Calculated properties

harmonic transition-state theory on RPBE//rev-vdW-DF2 predicts that the reaction of adsorbed H2 with adsorbed O to give adsorbed OH and adsorbed H on Ru(10-15) pre-covered with 8.9 O atoms per nm² (slab area 1.35 × 10⁻¹⁴ cm² per cell) (remark: the layer rearranges into a higher form than its reference, and a lower one may exist; the search may have missed a lower arrangement of the layer) has a log₁₀(k1/s⁻¹), forward step, per site with θ = 1 for each adsorbed reactant, T = 200 °C of 6.7, a log₁₀(k1/s⁻¹), forward step, per site with θ = 1 for each adsorbed reactant, T = 300 °C of 7.6 and a log₁₀(k1/s⁻¹), forward step, per site with θ = 1 for each adsorbed reactant, T = 400 °C of 8.3. harmonic transition-state theory on optB88-vdW//rev-vdW-DF2 predicts that N(CH3)2 elimination from surface Al(N(CH3)2)2 leaving Al(N(CH3)2)* and adsorbed N(CH3)2 on Al-terminated Ni2Al3(10-11) (remark: the same calculation in rev-vdW-DF2 missed its lab check on barriers) has a base-10 logarithm of the forward reaction rate constant in s⁻¹ at 200 °C of 7.1, a base-10 logarithm of the forward reaction rate constant in s⁻¹ at 300 °C of 8.3, a base-10 logarithm of the forward reaction rate constant in s⁻¹ at 400 °C of 9.2 and a log10(k_rev/s⁻¹) at 300 °C, per site at unit coverages of 6.8. harmonic transition-state theory on RPBE//rev-vdW-DF2 gives the reaction Rh(acac)(CO)2* → Rh(CO)2* + acac* on Rh(211) precovered with 11.2 B per nm² (1.78 nm² cell, acac: acetylacetonate) (remark: the surface itself rearranges; no saddle, and the path may rise further; may be too fast, as any rise to the separated fragments isn't counted) a base-10 logarithm of the forward reaction rate constant in s⁻¹ at 200 °C of 3.4, a base-10 logarithm of the forward reaction rate constant in s⁻¹ at 300 °C of 5.1 and a base-10 logarithm of the forward reaction rate constant in s⁻¹ at 400 °C of 6.3. harmonic transition-state theory on RPBE//rev-vdW-DF2 predicts that the reaction NH3* → NH2* + H* on Mo(110) precovered with 3.6 PF3 per nm² (1.12 nm² cell) has a base-10 logarithm of the forward reaction rate constant in s⁻¹ at 200 °C of 4.3, a base-10 logarithm of the forward reaction rate constant in s⁻¹ at 300 °C of 5.8, a base-10 logarithm of the forward reaction rate constant in s⁻¹ at 400 °C of 6.8 and a log10(k_rev/s⁻¹) at 300 °C, per site at unit coverages of -0.8. harmonic transition-state theory on rev-vdW-DF2 predicts that the reaction SiCl4* → SiCl3* + Cl* on Si-terminated IrSi(011) (axes b < a < c) precovered with 3.8 PF3 per nm² (1.57 nm² cell) (remark: this method missed its lab check on clean surfaces' barriers; may be too fast, as any rise to the separated fragments isn't counted) has a base-10 logarithm of the forward reaction rate constant in s⁻¹ at 200 °C of -3.5, a base-10 logarithm of the forward reaction rate constant in s⁻¹ at 300 °C of -0.8, a base-10 logarithm of the forward reaction rate constant in s⁻¹ at 400 °C of 1.1 and a decadic logarithm of the reactive sticking coefficient at 300 °C in the absence of blocking by the layer of -13.4. harmonic transition-state theory on RPBE//rev-vdW-DF2 gives the reaction Hf(HCl)(NH2)Cp2Cl* → Hf(NH2)Cp2Cl* + HCl* on Hf/N-terminated HfN(100) (remark: an adsorbate's ring lies on the surface, and has nearly left its metal; only an estimate, as no saddle converged; a reactant or product has no intact minimum; further bonds break past the saddle) a base-10 logarithm of the forward reaction rate constant in s⁻¹ at 200 °C of 13.0, a base-10 logarithm of the forward reaction rate constant in s⁻¹ at 300 °C of 13.1 and a base-10 logarithm of the forward reaction rate constant in s⁻¹ at 400 °C of 13.0. harmonic transition-state theory on r2SCAN+rVV10//rev-vdW-DF2 gives the reaction CH3CCH* + O* → CH2CCH* + OH* on the Ir(100) surface (remark: the same calculation in rev-vdW-DF2 missed its lab check on barriers) a log₁₀(k1/s⁻¹), forward step, per site with θ = 1 for each adsorbed reactant, T = 200 °C of 2.0, a log₁₀(k1/s⁻¹), forward step, per site with θ = 1 for each adsorbed reactant, T = 300 °C of 3.8, a log₁₀(k1/s⁻¹), forward step, per site with θ = 1 for each adsorbed reactant, T = 400 °C of 5.2 and a log10(k_rev/s⁻¹) at 300 °C, per site at unit coverages of 2.0. harmonic transition-state theory on r2SCAN+rVV10//rev-vdW-DF2 gives the reaction Ta(NH2)Cp(CO)3* → TaCp(CO)3* + NH2* on N-terminated ε-TaN(10-11) (remark: the same calculation in rev-vdW-DF2 missed its lab check on barriers) a base-10 logarithm of the forward reaction rate constant in s⁻¹ at 200 °C of 12.7, a base-10 logarithm of the forward reaction rate constant in s⁻¹ at 300 °C of 12.7, a base-10 logarithm of the forward reaction rate constant in s⁻¹ at 400 °C of 12.7 and a log10(k_rev/s⁻¹) at 300 °C, per site at unit coverages of -4.4. harmonic transition-state theory on RPBE//rev-vdW-DF2 gives the reaction Al(C2H5)(Cp)* → Al(Cp)* + C2H5* on Al-terminated D023-ZrAl3(110) (remark: no saddle, as the path falls straight to the products) a base-10 logarithm of the forward reaction rate constant in s⁻¹ at 200 °C of 12.9, a base-10 logarithm of the forward reaction rate constant in s⁻¹ at 300 °C of 12.8, a base-10 logarithm of the forward reaction rate constant in s⁻¹ at 400 °C of 12.8 and a log10(k_rev/s⁻¹) at 300 °C, per site at unit coverages of 8.9. harmonic transition-state theory on r2SCAN+rVV10//rev-vdW-DF2 predicts that the elementary step HfBr4(ads) + SiI3(ads) → HfBr3(ads) + SiBrI3(ads) on Si-terminated HfSi(210) (b < c < a axis setting) (remark: the same calculation in rev-vdW-DF2 missed its lab check on barriers; an adsorbate has partly split; close to its periodic image, so may depend on the cell's size; only an estimate, as no saddle converged; a reactant or product has no intact minimum) has a log₁₀(k1/s⁻¹), forward step, per site with θ = 1 for each adsorbed reactant, T = 200 °C of 6.6, a log₁₀(k1/s⁻¹), forward step, per site with θ = 1 for each adsorbed reactant, T = 300 °C of 7.7 and a log₁₀(k1/s⁻¹), forward step, per site with θ = 1 for each adsorbed reactant, T = 400 °C of 8.4. harmonic transition-state theory on r2SCAN+rVV10//rev-vdW-DF2 predicts that the reaction AlH2(N(CH3)2)* → AlH2* + N(CH3)2* on Al/Ru-terminated RuAl(110) (remark: the same calculation in rev-vdW-DF2 missed its lab check on barriers; the slab's lower magnetic state isn't used) has a base-10 logarithm of the forward reaction rate constant in s⁻¹ at 200 °C of -0.3, a base-10 logarithm of the forward reaction rate constant in s⁻¹ at 300 °C of 1.7, a base-10 logarithm of the forward reaction rate constant in s⁻¹ at 400 °C of 3.1, a log10(k_rev/s⁻¹) at 300 °C, per site at unit coverages of 11.1 and a log10 of the reactive sticking coefficient at 300 °C of 0.0. harmonic transition-state theory on r2SCAN+rVV10//rev-vdW-DF2 predicts that CH3NC(CH2)N* → CH2CN* + CH3N* on Al-terminated NiAl(100) (remark: the same calculation in rev-vdW-DF2 missed its lab check on barriers) has a base-10 logarithm of the forward reaction rate constant in s⁻¹ at 200 °C of 0.7, a base-10 logarithm of the forward reaction rate constant in s⁻¹ at 300 °C of 3.0, a base-10 logarithm of the forward reaction rate constant in s⁻¹ at 400 °C of 4.6 and a log10(k_rev/s⁻¹) at 300 °C, per site at unit coverages of 5.4. harmonic transition-state theory on RPBE//rev-vdW-DF2 gives SiCl2CH3* → CH3* + SiCl2* on the Si/Ti-terminated C54-TiSi2(131) surface, indexed with a < b < c a base-10 logarithm of the forward reaction rate constant in s⁻¹ at 200 °C of -5.3, a base-10 logarithm of the forward reaction rate constant in s⁻¹ at 300 °C of -2.2, a base-10 logarithm of the forward reaction rate constant in s⁻¹ at 400 °C of 0.0 and a log10(k_rev/s⁻¹) at 300 °C, per site at unit coverages of -1.5. harmonic transition-state theory on r2SCAN+rVV10//rev-vdW-DF2 predicts that the reaction AlI2* + CuCl* → AlClI2* + Cu* on Al/Cu-terminated θ-CuAl2(101) (remark: the same calculation in rev-vdW-DF2 missed its lab check on barriers; the saddle is only one stage's, and another may be higher; DFT didn't follow the whole path) has a log₁₀(k1/s⁻¹), forward step, per site with θ = 1 for each adsorbed reactant, T = 200 °C of 11.9, a log₁₀(k1/s⁻¹), forward step, per site with θ = 1 for each adsorbed reactant, T = 300 °C of 12.0, a log₁₀(k1/s⁻¹), forward step, per site with θ = 1 for each adsorbed reactant, T = 400 °C of 12.1 and a log10(k_rev/s⁻¹) at 300 °C, per site at unit coverages of 9.5. harmonic transition-state theory on optB88-vdW//rev-vdW-DF2 predicts that the reaction PH2* → PH* + H* on Si-terminated Mo5Si3(110) (remark: the same calculation in rev-vdW-DF2 missed its lab check on barriers; the barrier may be too low, as DFT didn't follow the whole path) has a base-10 logarithm of the forward reaction rate constant in s⁻¹ at 200 °C of 3.5, a base-10 logarithm of the forward reaction rate constant in s⁻¹ at 300 °C of 5.2, a base-10 logarithm of the forward reaction rate constant in s⁻¹ at 400 °C of 6.5 and a log10(k_rev/s⁻¹) at 300 °C, per site at unit coverages of 6.0. harmonic transition-state theory on rev-vdW-DF2 gives CH3CH(CH)N(ads) → CH3C(CH)N(ads) + H(ads) on CoSi2(110) with mixed Co/Si termination (remark: this method missed its lab check on barriers) a base-10 logarithm of the forward reaction rate constant in s⁻¹ at 200 °C of 7.6, a base-10 logarithm of the forward reaction rate constant in s⁻¹ at 300 °C of 8.6, a base-10 logarithm of the forward reaction rate constant in s⁻¹ at 400 °C of 9.3 and a log10(k_rev/s⁻¹) at 300 °C, per site at unit coverages of 6.9. harmonic transition-state theory on optB88-vdW//rev-vdW-DF2 gives the dissociation of SiH2I2* into SiHI2* and H* on the Si-terminated (112) surface of tetragonal WSi2 precovered with 14.5 Si/nm² (slab area 1.24 × 10⁻¹⁴ cm² per cell) (remark: the same calculation in rev-vdW-DF2 missed its lab check on clean surfaces' barriers; the surface itself rearranges; the layer rearranges into a lower form than its reference; an adsorbed state may be short-lived; the search may have missed a lower arrangement of the layer) a base-10 logarithm of the forward reaction rate constant in s⁻¹ at 200 °C of 9.3, a base-10 logarithm of the forward reaction rate constant in s⁻¹ at 300 °C of 9.8 and a base-10 logarithm of the forward reaction rate constant in s⁻¹ at 400 °C of 10.2. harmonic transition-state theory on rev-vdW-DF2 gives the reaction SiHCl3* → SiHCl2* + Cl* on Si-terminated PtSi(011) (axes b < a < c) precovered with 5.1 F per nm² (1.58 nm² cell) (remark: this method missed its lab check on clean surfaces' barriers) a base-10 logarithm of the forward reaction rate constant in s⁻¹ at 200 °C of -6.6, a base-10 logarithm of the forward reaction rate constant in s⁻¹ at 300 °C of -3.4, a base-10 logarithm of the forward reaction rate constant in s⁻¹ at 400 °C of -1.2 and a decadic logarithm of the reactive sticking coefficient at 300 °C in the absence of blocking by the layer of -17.0. harmonic transition-state theory on r2SCAN+rVV10//rev-vdW-DF2 predicts that the reaction Ir(CO)* → Ir* + CO* on Al/Ir-terminated IrAl(110) precovered with 6.8 Al(CH3) per nm² (1.02 nm² cell) (remark: the same calculation in rev-vdW-DF2 missed its lab check on clean surfaces' barriers; the barrier may be too high, as the path starts above the reactants' lowest state) has a base-10 logarithm of the forward reaction rate constant in s⁻¹ at 200 °C of -20.2, a base-10 logarithm of the forward reaction rate constant in s⁻¹ at 300 °C of -14.5 and a base-10 logarithm of the forward reaction rate constant in s⁻¹ at 400 °C of -10.5. harmonic transition-state theory on optB88-vdW//rev-vdW-DF2 predicts that the cleavage of CH3C(CH2)NH2* into CH2C(CH2)NH2* and H* on Al/Cu-terminated η2-CuAl(001) (setting with b shortest and a longest) (remark: the same calculation in rev-vdW-DF2 missed its lab check on barriers) has a base-10 logarithm of the forward reaction rate constant in s⁻¹ at 200 °C of 0.1, a base-10 logarithm of the forward reaction rate constant in s⁻¹ at 300 °C of 2.5, a base-10 logarithm of the forward reaction rate constant in s⁻¹ at 400 °C of 4.1, a log10(k_rev/s⁻¹) at 300 °C, per site at unit coverages of 3.0 and a log10 of the reactive sticking coefficient at 300 °C of 0.0. harmonic transition-state theory on r2SCAN+rVV10//rev-vdW-DF2 predicts that the reaction RuCl2(CO)3* → RuCl2(CO)2* + CO* on Ru/Si-terminated CsCl-type RuSi(110) precovered with 4.1 I per nm² (slab area 0.97 × 10⁻¹⁴ cm² per cell) (remark: the same calculation in rev-vdW-DF2 missed its lab check on clean surfaces' barriers; may be too fast, as any rise to the separated fragments isn't counted) has a base-10 logarithm of the forward reaction rate constant in s⁻¹ at 200 °C of -7.5, a base-10 logarithm of the forward reaction rate constant in s⁻¹ at 300 °C of -4.4, a base-10 logarithm of the forward reaction rate constant in s⁻¹ at 400 °C of -2.1 and a decadic logarithm of the reactive sticking coefficient at 300 °C in the absence of blocking by the layer of -5.7. harmonic transition-state theory on r2SCAN+rVV10//rev-vdW-DF2 predicts that the reaction NH2N* → NHN* + H* on Pt(111) (remark: the same calculation in rev-vdW-DF2 missed its lab check on barriers) has a base-10 logarithm of the forward reaction rate constant in s⁻¹ at 200 °C of 4.3, a base-10 logarithm of the forward reaction rate constant in s⁻¹ at 300 °C of 5.9, a base-10 logarithm of the forward reaction rate constant in s⁻¹ at 400 °C of 7.0 and a log10(k_rev/s⁻¹) at 300 °C, per site at unit coverages of 4.8. harmonic transition-state theory on RPBE//rev-vdW-DF2 gives HCHO(ads) → HCO(ads) + H(ads) on Ti5Si3(0001) with mixed Si/Ti termination (remark: the program warned about an electronic state) a base-10 logarithm of the forward reaction rate constant in s⁻¹ at 200 °C of 3.9, a base-10 logarithm of the forward reaction rate constant in s⁻¹ at 300 °C of 5.5, a base-10 logarithm of the forward reaction rate constant in s⁻¹ at 400 °C of 6.7, a log10(k_rev/s⁻¹) at 300 °C, per site at unit coverages of -3.6 and a log10 of the reactive sticking coefficient at 300 °C of 0.0. harmonic transition-state theory on r2SCAN+rVV10//rev-vdW-DF2 gives the fragmentation of surface-bound Al(C2H5)3 into Al(C2H5)2 and C2H5 adsorbates on Al-terminated Al3Ta(110) after preadsorption of 5.0 × 10¹⁴ I atoms/cm² (slab area 1.4 × 10⁻¹⁴ cm² per cell) (remark: the same calculation in rev-vdW-DF2 missed its lab check on clean surfaces' barriers; an adsorbed state may be short-lived; the saddle has no imaginary mode on a rigid slab; may be too fast, as any rise to the separated fragments isn't counted) a base-10 logarithm of the forward reaction rate constant in s⁻¹ at 200 °C of 10.0, a base-10 logarithm of the forward reaction rate constant in s⁻¹ at 300 °C of 10.2 and a base-10 logarithm of the forward reaction rate constant in s⁻¹ at 400 °C of 10.3. harmonic transition-state theory on rev-vdW-DF2 predicts that the reaction CoO(EtCp)* → CoO* + (EtCp)* on Co(0001) (remark: this method missed its lab check on barriers; the saddle has no imaginary mode on a rigid slab; the barrier may be far too high, as the path may not begin at the reactant's lowest pose) has a base-10 logarithm of the forward reaction rate constant in s⁻¹ at 200 °C of 4.0, a base-10 logarithm of the forward reaction rate constant in s⁻¹ at 300 °C of 5.5, a base-10 logarithm of the forward reaction rate constant in s⁻¹ at 400 °C of 6.5 and a log10(k_rev/s⁻¹) at 300 °C, per site at unit coverages of 9.0. harmonic transition-state theory on r2SCAN+rVV10//rev-vdW-DF2 gives SiH2I2* dissociation to SiHI2* and H* on the Ni/Si-terminated NiSi(111) surface at a preadsorbed PF3 coverage of 2.6 nm⁻² (slab area 1.16 × 10⁻¹⁴ cm² per cell) (remark: the same calculation in rev-vdW-DF2 missed its lab check on clean surfaces' barriers; it may split as it lands; the barrier may be too high, as the path starts above the reactants' lowest state; the layer rearranges into a higher form than its reference, and a lower one may exist) a base-10 logarithm of the forward reaction rate constant in s⁻¹ at 200 °C of 6.5, a base-10 logarithm of the forward reaction rate constant in s⁻¹ at 300 °C of 7.4 and a base-10 logarithm of the forward reaction rate constant in s⁻¹ at 400 °C of 8.1. harmonic transition-state theory on RPBE//rev-vdW-DF2 gives SiCl4(ads) → SiCl3(ads) + Cl(ads) on Si-terminated tetragonal MoSi2(112), N(CH3)2-precovered at 4.0 nm⁻² (slab area 1.24 × 10⁻¹⁴ cm² per cell) (remark: the barrier may be too low, as DFT didn't follow the whole path; may be too fast, as any rise to the separated fragments isn't counted; the reactant is unbound in this method, so this means little) a base-10 logarithm of the forward reaction rate constant in s⁻¹ at 200 °C of 1.3, a base-10 logarithm of the forward reaction rate constant in s⁻¹ at 300 °C of 3.4 and a base-10 logarithm of the forward reaction rate constant in s⁻¹ at 400 °C of 4.9.